Simulation summary

TASK run on Sr(N3)2 (space group Fddd) finished: calculated difference between the minimum direct gap and the fundamental gap with the TASK functional = 0.03 eV
TASK run on Ba1 Cs4 F6 (space group R-3c, no. 167) finished: calculated difference between the minimum direct gap and the fundamental gap with the TASK functional = 0.00 eV
TASK run on Cu1 Hg1 I1 S1 (space group Pna2_1, no. 33) finished: calculated difference between the minimum direct gap and the fundamental gap with the TASK functional = 0.00 eV
TASK run on Na4 O5 W1 (space group P-1, no. 2) finished: calculated difference between the minimum direct gap and the fundamental gap with the TASK functional = 0.01 eV
TASK run on spinel HgAl2S4 finished: calculated difference between the minimum direct gap and the fundamental gap with the TASK functional = 0.00 eV
TASK run on Ag2 B1 Ga1 O4 (space group I-4, no. 82) finished: calculated difference between the minimum direct gap and the fundamental gap with the TASK functional = 0.34 eV
TASK run on Cd4 S5 Zn1 (space group Cmc2_1, no. 36) finished: calculated difference between the minimum direct gap and the fundamental gap with the TASK functional = 0.00 eV
TASK run on Ba1 Sb2 Zn2 (space group Pnma, no. 62) finished: calculated difference between the minimum direct gap and the fundamental gap with the TASK functional = 0.00 eV
TASK run on F6 K1 Li1 Ti1 (space group P2_1/c, no. 14) finished: calculated difference between the minimum direct gap and the fundamental gap with the TASK functional = 0.00 eV
TASK run on Cl1 Cu1 O2 Sr2 (space group R-3m, no. 166) finished: calculated difference between the minimum direct gap and the fundamental gap with the TASK functional = 0.00 eV
TASK run on P2 Pt1 Si3 (space group P1, no. 1) finished: calculated difference between the minimum direct gap and the fundamental gap with the TASK functional = 0.73 eV
TASK run on Cu1 Ga3 P2 Se2 (space group P-4m2, no. 115) finished: calculated difference between the minimum direct gap and the fundamental gap with the TASK functional = 0.07 eV
TASK run on Ga1 Na1 Te2 (space group I4/mcm, no. 140) finished: calculated difference between the minimum direct gap and the fundamental gap with the TASK functional = 0.18 eV
TASK run on CuHg2AlS4 (space group I-4) finished: calculated difference between the minimum direct gap and the fundamental gap with the TASK functional = 0.00 eV
TASK run on Ca2CdP2 (space group Cmc21) finished: calculated difference between the minimum direct gap and the fundamental gap with the TASK functional = 0.11 eV
TASK run on Na2 O2 Sr1 (space group P-3m1, no. 164) finished: calculated difference between the minimum direct gap and the fundamental gap with the TASK functional = 0.02 eV